Simulation summary

r2SCAN+rVV10 run on β-ZrF4(100) with one added ZrF4 unit, ligand transfer F* + Al(CH3)3 → CH3* + AlF(CH3)2, which hands CH3 to the added Zr atom (originally bonded to 6 F), 1.54 nm² cell finished: r(C-Zr) at the TS, bond formed = 2.28 Å, r(Al-F) at the TS, bond formed = 2.38 Å, r(Al-C) at the TS, bond broken = 2.59 Å, lower bound for the TS imaginary mode (magnitude) = 134 cm⁻¹